Computed values

Task: estimate the LAK ΔSCF on r²SCAN geometries result for an In atom (with a share of the trapped electrons; neighbours O at 2.08, 2.12, 2.12 and 2.36 Å; nearest metal Zn at 2.53 Å; 2.2 Å from the defect) at an O vacancy with one H 2.9 Å away (charge -1; as H on metal; the missing O was bonded to 2 In and 2 Ga; the metals nearest to the vacant site are Zn at 0.9 Å, In at 2.2 Å, In at 2.4 Å, Ga at 2.6 Å and Zn at 3.4 Å) in amorphous multicomponent oxide with In, Ga and Zn cations in a mole ratio of 2:3:1 (remark: not checked against measurements; a learned potential made the glass; metals trap two of the electrons, and in HSE06 such forms are almost never as stable as charge +1; without the cell's charged background, about 0.2 eV higher per unit of positive charge).
Answer: core-level In 3d binding-energy shift (relative to its element's mean in the defect-free film) -0.52 eV

Task: estimate the HSE06 ΔSCF on r²SCAN geometries result for an In atom (neighbours O at 2.10, 2.11, 2.14, 2.16 and 2.25 Å; nearest metal In at 3.23 Å; 2.61 Å from the defect) at interstitial H (charge +1; as a hydroxyl; nearest metals In at 2.6 Å, In at 2.7 Å, In at 2.7 Å, In at 2.9 Å and In at 2.9 Å) in In₂O₃ in the amorphous state (remark: not checked against measurements; a learned potential made the glass; without the cell's charged background, about 0.2 eV higher per unit of positive charge).
Answer: core-level In 3d binding-energy shift (relative to its element's mean in the defect-free film) 0.30 eV

Task: estimate the LAK ΔSCF on r²SCAN geometries result for an In atom (neighbours O at 2.06, 2.08, 2.08, 2.13 and 2.26 Å; nearest metal In at 3.10 Å; 2.07 Å from the defect) at an O vacancy (charge +2; the missing O was bonded to 2 In and 2 Ga; nearest metals In at 2.1 Å, Ga at 2.2 Å, In at 2.2 Å, Ga at 2.5 Å and Ga at 3.7 Å) in a-In-Ga-O (cation ratio In:Ga = 2:1) (remark: not checked against measurements; a learned potential made the glass; without the cell's charged background, about 0.2 eV higher per unit of positive charge).
Answer: core-level In 3d binding-energy shift (relative to its element's mean in the defect-free film) 0.19 eV

Task: estimate the HSE06 ΔSCF on r²SCAN geometries result for an In atom (with a share of the trapped electrons; neighbours O at 2.18, 2.25, 2.26, 2.36 and 2.43 Å; nearest metal Zn at 2.84 Å; 1.83 Å from the defect) at an O vacancy (charge 0; the missing O was bonded to 1 In and 2 Zn; nearest metals Zn at 1.7 Å, Zn at 1.8 Å, In at 1.8 Å, In at 3.2 Å and Ga at 3.5 Å) in amorphous In-Ga-Zn oxide (In:Ga:Zn = 3:1:2) (remark: not checked against measurements; a learned potential made the glass).
Answer: core-level In 3d binding-energy shift (relative to its element's mean in the defect-free film) -0.05 eV

Q: What does HSE06 ΔSCF on r²SCAN geometries give for an In atom (neighbours O at 2.03, 2.05, 2.07 and 2.07 Å; nearest metal Zn at 3.27 Å; 2.26 Å from the defect) at an O vacancy (charge +2; the missing O was bonded to 2 In, 1 Ga and 1 Zn; nearest metals Ga at 2.1 Å, In at 2.3 Å, Zn at 2.6 Å, In at 3.1 Å and Zn at 3.3 Å) in amorphous In-Ga-Zn oxide (In:Ga:Zn = 1:2:1) (remark: not checked against measurements; a learned potential made the glass; without the cell's charged background, about 0.2 eV higher per unit of positive charge)?
A: The core-level In 3d binding-energy shift (relative to its element's mean in the defect-free film) is 0.62 eV.

Q: What does r²SCAN ΔSCF give for an In atom (neighbours O at 2.07, 2.13, 2.14, 2.18, 2.22 and 2.45 Å; nearest metal Ga at 2.99 Å) in a-In-Ga-O (cation ratio In:Ga = 1:1) (quenched structure 7, no defects) (remark: not checked against measurements; a learned potential made the glass)?
A: The core-level In 3d binding-energy shift (relative to its element's mean in the defect-free film) is -0.18 eV.

Task: estimate the HSE06 ΔSCF on r²SCAN geometries result for the zinc-vacancy pair (ZnGa–VAs) in CuAu-I ordered InGaAs₂ [P4̄m2, No. 115] (In and Ga in alternate (001) planes (the real alloy is mostly random), charge +2, atom: In with 3 As at 2.57 to 2.58 Å, 3.1 Å from the defect) (remark: such values missed their lab check, which had only other elements; one k-point can split like atoms by about 0.3 eV).
Answer: core-level In 3d binding-energy shift (relative to the perfect crystal) 1.06 eV

Task: estimate the LAK ΔSCF on r²SCAN geometries result for an In atom (with a share of the trapped electrons; neighbours O at 2.07, 2.15, 2.23 and 2.62 Å; H at 2.18 Å; nearest metal In at 2.97 Å; 1.72 Å from the defect) at an O vacancy holding one H (charge -1; as H on metal; the missing O was bonded to 4 In; nearest metals In at 1.7 Å, In at 2.4 Å, In at 2.4 Å, In at 2.8 Å and Zn at 3.4 Å) in a-In-Zn-O (cation ratio In:Zn = 5:1) (remark: not checked against measurements; a learned potential made the glass; metals trap two of the electrons, and in HSE06 such forms are almost never as stable as charge +1; without the cell's charged background, about 0.2 eV higher per unit of positive charge).
Answer: core-level In 3d binding-energy shift (relative to its element's mean in the defect-free film) -0.25 eV

Task: estimate the LAK ΔSCF on r²SCAN geometries result for an In atom (neighbours O at 2.10, 2.11, 2.20 and 2.21 Å; H at 1.82 Å; nearest metal In at 3.24 Å; 1.82 Å from the defect) at an O vacancy with one H 3.9 Å away (charge +1; as H on metal; the missing O was bonded to 1 In and 3 Zn; the metals nearest to the vacant site are Zn at 2.0 Å, Zn at 2.1 Å, Zn at 2.4 Å, In at 2.5 Å and In at 3.0 Å) in amorphous multicomponent oxide with In, Ga and Zn cations in a mole ratio of 3:1:1 (remark: not checked against measurements; a learned potential made the glass; without the cell's charged background, about 0.2 eV higher per unit of positive charge).
Answer: core-level In 3d binding-energy shift (relative to its element's mean in the defect-free film) 0.22 eV

Q: What does LAK ΔSCF on r²SCAN geometries give for an In atom (with a share of the trapped electrons; neighbours O at 2.05, 2.13 and 2.23 Å; nearest metal Zn at 2.63 Å; 3.57 Å from the defect) at interstitial H (charge -1; as a hydroxyl; nearest metals Zn at 2.5 Å, In at 2.8 Å, Zn at 2.9 Å, Zn at 3.1 Å and In at 3.1 Å) in a-In-Zn-O (cation ratio In:Zn = 1:2) (remark: not checked against measurements; a learned potential made the glass; it may ionize in a larger cell; metals trap two of the electrons, and in HSE06 such forms are almost never as stable as charge +1; without the cell's charged background, about 0.2 eV higher per unit of positive charge)?
A: The core-level In 3d binding-energy shift (relative to its element's mean in the defect-free film) is -0.67 eV.

Q: What does HSE06 ΔSCF on r²SCAN geometries give for an In atom (neighbours O at 2.13, 2.14, 2.18, 2.23 and 2.24 Å; H at 1.95 Å; nearest metal Zn at 3.29 Å; 1.95 Å from the defect) at an O vacancy holding one H (charge -1; as H on metal; the missing O was bonded to 4 In; nearest metals In at 2.0 Å, In at 2.2 Å, In at 2.3 Å, In at 2.6 Å and Zn at 3.5 Å) in a-In-Zn-O (cation ratio In:Zn = 2:1) (remark: not checked against measurements; a learned potential made the glass; it may ionize in a larger cell; metals trap two of the electrons, and in HSE06 such forms are almost never as stable as charge +1; without the cell's charged background, about 0.2 eV higher per unit of positive charge)?
A: The core-level In 3d binding-energy shift (relative to its element's mean in the defect-free film) is -0.25 eV.

Task: estimate the LAK ΔSCF on r²SCAN geometries result for an In atom (neighbours O at 2.12, 2.12, 2.16, 2.19, 2.33 and 2.46 Å; nearest metal Zn at 3.23 Å; 3.67 Å from the defect) at interstitial H (charge +1; as a hydroxyl; nearest metals Ga at 2.3 Å, In at 2.5 Å, Ga at 2.8 Å, In at 2.9 Å and Zn at 3.0 Å) in amorphous multicomponent oxide with In, Ga and Zn cations in a mole ratio of 5:1:3 (remark: not checked against measurements; a learned potential made the glass; includes a lasting rearrangement of the glass; without the cell's charged background, about 0.2 eV higher per unit of positive charge).
Answer: core-level In 3d binding-energy shift (relative to its element's mean in the defect-free film) -0.19 eV

Q: What does r²SCAN ΔSCF give for an In atom (with a share of the trapped electrons; neighbours O at 2.06, 2.28, 2.43 and 2.48 Å; nearest metal Ga at 2.70 Å; 1.53 Å from the defect) at an O vacancy (charge 0; the missing O was bonded to 1 In and 2 Ga; nearest metals Ga at 1.5 Å, In at 1.5 Å, Ga at 2.5 Å, Ga at 3.3 Å and In at 3.4 Å) in a-In-Ga-O (cation ratio In:Ga = 1:2) (remark: not checked against measurements; a learned potential made the glass)?
A: The core-level In 3d binding-energy shift (relative to its element's mean in the defect-free film) is -0.14 eV.

Q: What does HSE06 ΔSCF give for an In atom (bonded to 5 O at 2.07 to 2.26 Å and 1 Cl at 2.61 Å; bonded to the added Cl; 1.8 Å into the amorphous InGaZnO4 from the interface) at an O vacancy with added 2 Cl (charge 0; 1.9 Å into the amorphous InGaZnO4 from the interface) in a stack of bilayer model 2 of a-SiO₂ on top of a-InGaZnO₄ (remark: atoms' shifts narrowly missed their lab check; one small model of the interface; includes a wider rearrangement of the stack)?
A: The core-level In 3d binding-energy shift (relative to the same atom without the defect) is 0.65 eV.

Q: What does HSE06 ΔSCF on r²SCAN geometries give for an In atom (with a share of the trapped electrons; neighbours O at 2.11, 2.17, 2.22 and 2.31 Å; nearest metal In at 2.84 Å; 2.1 Å from the defect) at an O vacancy with one H 2.9 Å away (charge -1; as H on metal; the missing O was bonded to 2 Ga and 1 Zn; the metals nearest to the vacant site are In at 2.1 Å, In at 2.1 Å, Zn at 2.2 Å, Zn at 3.3 Å and Ga at 3.4 Å) in amorphous In-Ga-Zn oxide (In:Ga:Zn = 2:1:2) (remark: not checked against measurements; a learned potential made the glass; it may ionize in a larger cell; metals trap two of the electrons, and in HSE06 such forms are almost never as stable as charge +1; includes a lasting rearrangement of the glass; without the cell's charged background, about 0.2 eV higher per unit of positive charge)?
A: The core-level In 3d binding-energy shift (relative to its element's mean in the defect-free film) is -0.34 eV.

Q: What does HSE06 ΔSCF on r²SCAN geometries give for an In atom (neighbours O at 2.06, 2.13, 2.14 and 2.32 Å; H at 1.95 Å; nearest metal In at 3.33 Å; 1.95 Å from the defect) at interstitial H (charge -1; as H on metal; nearest metals In at 2.0 Å, In at 2.1 Å, In at 2.1 Å, In at 2.4 Å and In at 4.0 Å) in a-In-Ga-O (cation ratio In:Ga = 3:1) (remark: not checked against measurements; a learned potential made the glass; usually not the lowest form at this charge; without the cell's charged background, about 0.2 eV higher per unit of positive charge)?
A: The core-level In 3d binding-energy shift (relative to its element's mean in the defect-free film) is 0.18 eV.